Simulation summary

According to HSE06 on r2SCAN geometries, an In atom (bonded to 5 O; 2.55 Å from the defect) at interstitial H (charge +1; as a hydroxyl; nearest metals Ga at 2.3 Å, Zn at 2.5 Å, Zn at 2.5 Å, In at 2.6 Å and Zn at 2.7 Å) in amorphous InGaZnO₄ (a-InGaZnO₄) (remark: such values missed their lab check, which had only other elements; a learned potential made the glass) has a nuclear quadrupole interaction constant C_Q(¹¹⁵In) of 197 MHz.

According to HSE06 on r2SCAN geometries, an In atom (bonded to 5 O; 3.48 Å from the defect) at an O vacancy holding one H (charge +1; as H on metal; the missing O was bonded to 4 In; nearest metals In at 2.0 Å, In at 2.3 Å, In at 2.6 Å, In at 2.6 Å and In at 3.5 Å) in amorphous In-Ga-Zn oxide (In:Ga:Zn = 4:1:1) (remark: such values missed their lab check, which had only other elements; a learned potential made the glass) has a nuclear quadrupole interaction constant C_Q(¹¹⁵In) of 351 MHz.

At the HSE06 on r2SCAN geometries level, an In atom (bonded to 5 O; 2.85 Å from the defect) at an O vacancy holding two H (charge +2; as one H on metal and a hydroxyl; the missing O was bonded to 4 In; nearest metals In at 2.0 Å, In at 2.1 Å, In at 2.7 Å, In at 2.8 Å and In at 3.8 Å) in amorphous In₂O₃ (a-In₂O₃) (remark: such values missed their lab check, which had only other elements; a learned potential made the glass) shows a nuclear quadrupole interaction constant C_Q(¹¹⁵In) of 290 MHz.

At the LAK on r2SCAN geometries level, an In atom (bonded to 4 O; to 5 O without the defect; 3.06 Å from the defect) at an O vacancy holding two H (charge +2; as one H on metal and a hydroxyl; the missing O was bonded to 1 In, 1 Ga and 2 Zn; nearest metals Ga at 1.9 Å, Zn at 2.0 Å, Zn at 2.2 Å, In at 3.1 Å and Ga at 3.5 Å) in a-InGaZnO (In:Ga:Zn = 1:3:6) (remark: such values missed their lab check, which had only other elements; a learned potential made the glass; the sign means little, as η is near 1) shows a nuclear quadrupole interaction constant C_Q(¹¹⁵In) of -328 MHz.

According to LAK on r2SCAN geometries, an In atom (bonded to 5 O; 3.22 Å from the defect) at interstitial H (charge -1; as H on metal; nearest metals Zn at 1.6 Å, Zn at 2.0 Å, Ga at 2.5 Å, In at 3.2 Å and In at 3.2 Å) in a-InGaZnO (In:Ga:Zn = 4:2:3) (remark: such values missed their lab check, which had only other elements; a learned potential made the glass; usually not the lowest form at this charge) has a nuclear quadrupole interaction constant C_Q(¹¹⁵In) of -133 MHz.

According to LAK on r2SCAN geometries, an In atom (bonded to 6 O; 3.56 Å from the defect) at an O vacancy holding one H (charge -1; as H on metal; the missing O was bonded to 3 In and 1 Zn; nearest metals Zn at 1.8 Å, In at 2.2 Å, In at 2.7 Å, In at 2.8 Å and In at 3.4 Å) in a-InGaZnO (In:Ga:Zn = 2:1:1) (remark: such values missed their lab check, which had only other elements; a learned potential made the glass; it may ionize in a larger cell; metals trap two of the electrons, and in HSE06 such forms are almost never as stable as charge +1) has a nuclear quadrupole interaction constant C_Q(¹¹⁵In) of -188 MHz.

According to DFT-r2SCAN, an In atom (bonded to 5 O; 2.71 Å from the defect) at an O vacancy (charge 0; the missing O was bonded to 1 In, 1 Ga and 1 Zn; nearest metals Zn at 1.5 Å, Ga at 1.7 Å, In at 2.7 Å, Zn at 3.2 Å and Zn at 3.4 Å) in a-InGaZnO (In:Ga:Zn = 5:1:6) (remark: such values missed their lab check, which had only other elements; a learned potential made the glass; it may ionize in a larger cell) has a nuclear quadrupole interaction constant C_Q(¹¹⁵In) of 250 MHz and a quadrupole asymmetry parameter η of 0.33.

According to r2SCAN with semicore states, an In atom (bonded to 6 O at 2.07 to 2.33 Å) in amorphous In-Ga-Zn oxide (In:Ga:Zn = 1:1:2) (defect-free, quenched sample 4) (remark: such values missed their lab check, which had only other elements; a learned potential made the glass) has a nuclear quadrupole interaction constant C_Q(¹¹⁵In) of 212 MHz.

According to r2SCAN with semicore states, an In atom (bonded to 6 O at 2.13 to 2.38 Å) in a-InGaZnO (In:Ga:Zn = 3:2:1) (quenched structure 2, no defects) (remark: such values missed their lab check, which had only other elements; a learned potential made the glass) has a nuclear quadrupole interaction constant C_Q(¹¹⁵In) of 179 MHz.

According to HSE06 on r2SCAN geometries, an In atom (bonded to 5 O and 1 H; to 6 O without the defect; 2.37 Å from the defect) at an O vacancy holding one H (charge +1; as H on metal; the missing O was bonded to 4 In; nearest metals In at 2.2 Å, In at 2.3 Å, In at 2.4 Å, In at 2.5 Å and In at 3.7 Å) in amorphous ternary oxide containing indium and gallium in a mole ratio of 1 to 1 (remark: such values missed their lab check, which had only other elements; a learned potential made the glass) has a nuclear quadrupole interaction constant C_Q(¹¹⁵In) of 299 MHz.

According to DFT-r2SCAN, an In atom (bonded to 6 O at 2.13 to 2.27 Å) in a-InGaZnO (In:Ga:Zn = 3:1:2) (quenched structure 2, no defects) (remark: such values missed their lab check, which had only other elements; a learned potential made the glass) has a nuclear quadrupole interaction constant C_Q(¹¹⁵In) of -141 MHz and a quadrupole asymmetry parameter η of 0.23.

At the LAK on r2SCAN geometries level, an In atom (neighbours O at 2.07, 2.10, 2.11, 2.19 and 2.23 Å; nearest metal In at 3.22 Å; 2.44 Å from the defect) at interstitial H (charge +1; as a hydroxyl; nearest metals In at 2.4 Å, Ga at 2.6 Å, In at 2.7 Å, In at 2.9 Å and Ga at 3.2 Å) in amorphous ternary oxide containing indium and gallium in a mole ratio of 3 to 1 (remark: such values missed their lab check, which had only other elements; a learned potential made the glass) shows a nuclear quadrupole interaction constant C_Q(¹¹⁵In) of -101 MHz and a quadrupole asymmetry parameter η of 0.72.

According to DFT-r2SCAN, an In atom (bonded to 6 O; 3.18 Å from the defect) at an O vacancy (charge 0; the missing O was bonded to 2 In and 1 Zn; nearest metals In at 1.4 Å, In at 2.1 Å, Zn at 2.2 Å, In at 3.2 Å and Zn at 3.3 Å) in a-InGaZnO (In:Ga:Zn = 5:1:3) (remark: such values missed their lab check, which had only other elements; a learned potential made the glass) has a nuclear quadrupole interaction constant C_Q(¹¹⁵In) of -87 MHz and a quadrupole asymmetry parameter η of 0.78.

At the LAK on r2SCAN geometries level, an In atom (bonded to 5 O; 3.66 Å from the defect) at interstitial H (charge +1; as a hydroxyl; nearest metals Zn at 2.3 Å, Zn at 2.5 Å, In at 2.7 Å, Ga at 2.9 Å and Ga at 3.0 Å) in a-InGaZnO (In:Ga:Zn = 2:2:1) (remark: such values missed their lab check, which had only other elements; a learned potential made the glass; includes a lasting rearrangement of the glass) shows a nuclear quadrupole interaction constant C_Q(¹¹⁵In) of 329 MHz.

At the LAK on r2SCAN geometries level, an In atom (bonded to 6 O; 3.58 Å from the defect) at an O vacancy (charge 0; the missing O was bonded to 3 In and 1 Zn; nearest metals In at 1.8 Å, Zn at 2.4 Å, In at 2.6 Å, In at 2.7 Å and In at 3.0 Å) in amorphous ternary oxide containing indium and zinc in a mole ratio of 5 to 1 (remark: such values missed their lab check, which had only other elements; a learned potential made the glass; it may ionize in a larger cell) shows a nuclear quadrupole interaction constant C_Q(¹¹⁵In) of -181 MHz.

At the HSE06 on r2SCAN geometries level, an In atom (bonded to 5 O; 3.62 Å from the defect) at an O vacancy holding one H (charge -1; as H on metal; the missing O was bonded to 3 In; nearest metals Ga at 1.6 Å, In at 2.1 Å, In at 2.1 Å, In at 2.2 Å and In at 3.9 Å) in a-InGaZnO (In:Ga:Zn = 10:1:1) (remark: such values missed their lab check, which had only other elements; a learned potential made the glass; it may ionize in a larger cell; metals trap two of the electrons, and in HSE06 such forms are almost never as stable as charge +1) shows a nuclear quadrupole interaction constant C_Q(¹¹⁵In) of 209 MHz.